First-principles data

InAl6 (No. 12), (100)-oriented surface, 4.7 Å film
functional: GGA-PBE
work function: 3.89 eV

In10AlGaN12 (No. 121)
functional: GFN1-xTB (tight binding)
volume: 16.5 Å³/atom

chalcopyrite CdSnAs2 (I-42d), neutral As-on-Sn antisite, 32-atom cell
functional: r²SCAN
calculated gap between filled and empty levels: 0.000 eV

TaSSe (No. 186), two-dimensional crystal, 3 layers
functional: PBE+D3(BJ)
density of states within about 0.2 eV of the Fermi level: 0.793 states/eV per atom

PbGeO2 (No. 7)
functional: MACE-MPA-0 (machine-learned potential)
remark: doubtful: it includes the strain energy of another functional's geometry
formation energy: -1.33 eV/atom

CdI2-type hafnium ditelluride, Lu_Hf center, 11.1% Lu
functional: r2SCAN+D3(BJ)
density of states within about 0.4 eV of the Fermi level: 0.161 states/eV per atom

PuNi3-type ThFe3 (R-3m), Hf substituting for Th (16-fold site), 11.1% Hf
functional: GGA-PBEsol
density of states within about 0.4 eV of the Fermi level: 1.207 states/eV per atom
spin polarisation near the Fermi level: -36.61 %
net spin moment of the cell: 48.58 μB
largest spin moment on one atom: 2.194 μB

MgCdCl4 (No. 13), two-dimensional crystal, 2 layers
functional: PBE0@PBE
electron affinity: 2.98 eV

theta-aluminum oxide
functional: HSE
calculated widest gap near the Fermi level: 6.482 eV
calculated gap between filled and empty levels: 6.482 eV
measured: band gap = 7.4 eV (θ)

Sn2SeTe (R-3m), (11-20) surface, 4.3 Å film
functional: GGA-PBE
remark: doubtful: it includes the strain energy of another functional's geometry
surface energy: 0.14 J/m2

Fe2CoNi (No. 123), (110)-oriented surface, 3.4 Å film
functional: DFT-LDA
density of states within about 0.2 eV of the Fermi level: 1.356 states/eV per atom
spin polarisation near the Fermi level: -55.51 %
largest spin moment on one atom: 2.630 μB

Nb2WMo2 (C2/m), (100) surface, 6.5 Å film
functional: GGA-PBEsol
density of states within about 0.2 eV of the Fermi level: 1.005 states/eV per atom

BaCd11 (No. 141), Ag_Cd center (site 2 of 3), 1 in 22
functional: vdW-DF-cx
remark: doubtful: the average over energy may be far from the value at the Fermi level itself, and can even change the other way
density of states within about 0.4 eV of the Fermi level: 0.259 states/eV per atom

Ga7AlAs8 (Pm), Ge substituting for As (site 1 of 6), 1 in 16
functional: r²SCAN
substitution energy: 1.46 eV

Heusler MnNi2Sb, (110)-oriented surface, 8.4 Å film
functional: RPBE
net magnetic moment: 1.11 μB/atom

Al2InGa3N3P3 (P31m), neutral Ga-on-Al antisite, 36-atom cell
functional: GGA-PBEsol
calculated gap between filled and empty levels: 0.000 eV